rev-vdW-DF2 on r2SCAN+rVV10 geometries gives the reaction Ga-O + H2 → Ga-H + H-O of one molecule with one Ga-O bond in amorphous phase of InGaZnO4 (at one 2.13 Å bond picked for a low transition state, with the attacked Ga bonded to 5 O, and the leaving O to 2 Zn, 1 In and 1 Ga at angles of 93°, 121° and 129° to the bond) (remark: not checked against measurements; a learned potential made the glass; the search is unsure in glasses with a metal) a relative energy ΔE of the reactant complex (free gas + empty glass = 0) of 0.63 eV.